DFT results

- Mg2C (Fm-3m), -1.5% biaxial strain in the (001) plane: PBEsol+D3(BJ) hole effective mass (harmonic mean over directions) 0.694 m_e, energy difference ΔE with respect to the unstrained lattice 5.856 meV atom⁻¹, mean in-plane stress (negative in compression) -4.865 GPa
- AlCuSeS (P$\bar{4}$): r²SCAN hole effective mass (harmonic mean over directions) 0.732 m_e
- Na3Cu3As2Se2S6 (P1), on the lattice of Na3Cu3P2Se2S6: HLE16 hole effective mass (harmonic mean over directions) 1.149 m_e
- IBr$_3$ (P$\bar{1}$), cell parameters taken from ICl$_3$: r2SCAN+D3(BJ) hole effective mass (harmonic mean over directions) 1.551 m_e
- K$_3$SF (Pm$\bar{3}$m): WC hole effective mass (harmonic mean over directions) 0.979 m_e
- C4H9N7 (P21/m), at 6 GPa: EV93 (remark: doubtful) hole effective mass (harmonic mean over directions) 5.423 m_e
- GeTi$_4$C$_4$Sn (I$\bar{4}$): r²SCAN (remark: doubtful) hole effective mass (harmonic mean over directions) 0.755 m_e
- ScGaInBN4 (Pm): PBEsol (remark: doubtful) hole effective mass (harmonic mean over directions) 0.391 m_e
- GaLuB$_2$O$_6$ (R$\bar{3}$): r²SCAN hole effective mass (harmonic mean over directions) 1.824 m_e
- ULa$_6$O$_{12}$ (R$\bar{3}$), (0001) plane strained biaxially by +0.5%: r2SCAN+SOC (remark: doubtful) hole effective mass (harmonic mean over directions) 4.822 m_e
- Au2AlAsSe4 (I-4): PBEsol hole effective mass (harmonic mean over directions) 0.437 m_e
- C4H6N4O3S2 (P-1), at 2 GPa: r2SCAN+D3(BJ)-ATM (remark: doubtful: the cell isn't fully relaxed) hole effective mass (harmonic mean over directions) 4.989 m_e
- monoclinic NbAlO$_4$, under uniaxial strain of +0.75% in the [010] direction: WC (remark: doubtful) hole effective mass (harmonic mean over directions) 3.040 m_e
- C$_6$H$_{17}$BiN$_2$O$_5$ (P$\bar{1}$): PBEsol+D3(BJ) (remark: doubtful) hole effective mass (harmonic mean over directions) 7.515 m_e
- Mg$_2$Sb$_2$O$_7$ (C2/m): optB88-vdW hole effective mass (harmonic mean over directions) 3.362 m_e
- scheelite-type VYO$_4$, under uniaxial strain of -3% in the [001] direction: TM (remark: doubtful) hole effective mass (harmonic mean over directions) 2.282 m_e
- Te2Se (P63mc), +3% uniaxial strain along [0001]: HSE06+D3 (remark: doubtful) hole effective mass (harmonic mean over directions) 0.463 m_e
- ZnCd$_2$Mg$_3$S$_6$ (P$\bar{4}$m2): GLLB-SC hole effective mass (harmonic mean over directions) 0.658 m_e
- CdS (P3m1), cell parameters taken from HgS: PBEsol hole effective mass (harmonic mean over directions) 0.313 m_e [experimental value: unstrained CdS (P63mc): hole mass = 0.8 m_e (density-of-states)]
- MgZn3S3Te (R3m): r²SCAN hole effective mass (harmonic mean over directions) 0.418 m_e
- GaSe2 (P1), +2.4% uniaxial strain along [100]: PBEsol hole effective mass (harmonic mean over directions) 1.633 m_e, energy difference ΔE with respect to the unstrained lattice 2.779 meV atom⁻¹, σ (uniaxial, tension positive) 1.653 GPa
- Ge$_4$SPoTe$_2$ (Fmm2): r²SCAN (remark: doubtful) hole effective mass (harmonic mean over directions) 0.140 m_e
- Ga$_4$SnTe$_7$ (Pc): PBEsol hole effective mass (harmonic mean over directions) 0.411 m_e
- C$_{16}$H$_8$Br$_2$N$_2$O$_2$ (P2$_1$/c): r2SCAN+rVV10 hole effective mass (harmonic mean over directions) 4.164 m_e
- TiMnCu$_2$S$_4$ (Fmm2), cell parameters taken from Cu$_2$MnZrS$_4$: HSE06 (remark: doubtful) hole effective mass (harmonic mean over directions) 2.915 m_e
- TaSr$_2$NO$_3$ (Immm): PBEsol hole effective mass (harmonic mean over directions) 0.338 m_e
- C$_7$H$_8$N$_4$Te (P2$_1$): HSE06+D3 (remark: doubtful) hole effective mass (harmonic mean over directions) 8.838 m_e
- VCsCl$_6$ (F$\bar{4}$3m): r²SCAN (remark: doubtful) hole effective mass (harmonic mean over directions) 2.374 m_e
- R-Nb2O5 (C2/m), +1.2% uniaxial strain along [001]: vdW-DF3-opt1 hole effective mass (harmonic mean over directions) 1.929 m_e, energy difference ΔE with respect to the unstrained lattice 1.208 meV atom⁻¹, σ (uniaxial, tension positive) 2.409 GPa
- TiHfSr$_2$O$_6$ (I4/m), sheared by +4.5% between the [001] and [110] axes: r²SCAN (remark: doubtful) hole effective mass (harmonic mean over directions) 1.762 m_e
- C2As2F12N2Te4 (P21/c), at 2 GPa: LDA (remark: doubtful) hole effective mass (harmonic mean over directions) 2.614 m_e
- La2TaNbO8 (C2), +1.6% biaxial strain in the (100) plane: HSE06 (remark: doubtful) hole effective mass (harmonic mean over directions) 1.665 m_e